First-principles data

At the DFT-r2SCAN level, Na3POS3 (Cmc21, #36) shows a switching barrier upper bound of 552 meV/atom, an ideal switching field upper bound of 212 MV/cm and a non-polar reference's energy above the crystal of 552 meV/atom.
At the DFT-r2SCAN level, Ca3UO6 (R-3, #148) shows a vibrational free energy (50 K) of 58 meV/atom, a vibrational free energy (100 K) of 57 meV/atom, a vibrational free energy (200 K) of 48 meV/atom, a vibrational free energy (298 K) of 30 meV/atom, a vibrational free energy (600 K) of -61 meV/atom and a vibrational free energy (1000 K) of -239 meV/atom.
At the r2SCAN+rVV10 level, Ba3LaS4 (P2/c) (at 600 K) shows a median free path (heat carriers) of 40 nm, a median speed (heat carriers) of 2.1 km/s and a median lifetime (heat carriers) of 17 ps.
According to DFT-r2SCAN, B2 YIr (Pm-3m, #221) has a mean linear thermal expansion (1000 K) of 7.9 ppm/K and a mean linear thermal expansion (1300 K) of 7.8 ppm/K.
According to DFT-r2SCAN, La2MnCuAs2O2 (P-4m2) (at 600 K) has a median speed (heat carriers along the worst direction) of 1.9 km/s and a median lifetime (heat carriers along the worst direction) of 19 ps.
According to DFT-r2SCAN, trirutile Bi2MgO6 (for T = 300 K) has a lattice thermal conductivity of 13 W/(m K), an isotopically pure lattice thermal conductivity of 13 W/(m K), a lattice thermal conductivity in 100 nm grains of 7.2 W/(m K), a lattice thermal diffusivity of 5.3 mm²/s, an isochoric heat capacity of 2.54 MJ/(m³ K) and a heat capacity weighted anharmonic linewidth percent of frequency of 1.2.
According to r2SCAN + SOC, conduction electrons in Sc2In4O9 (P-3c1, #165) has a highest power factor over relaxation time (300 K) of 2.3 ×10¹⁰ W/(m K² s), a highest power factor over relaxation time (600 K) of 6.8 ×10¹⁰ W/(m K² s) and a highest power factor over relaxation time (900 K) of 12 ×10¹⁰ W/(m K² s).
According to DFT-HSE06, Ta 4f7/2 in beta-Li3TaO4 has a binding energy from the valence band top of 22.33 eV.